DFT results

[LAK on r²SCAN geometries] amorphous InGaZnO4, O atom (bonded to 1 In and 2 Zn; 3.79 Å from the defect) at interstitial H (charge +1; as a hydroxyl; nearest metals In at 2.5 Å, Ga at 2.5 Å, Zn at 2.5 Å, In at 2.5 Å and In at 3.0 Å) (remark: such values missed their lab check; a learned potential made the glass): oxygen-17 quadrupolar coupling C_Q = 5.40 MHz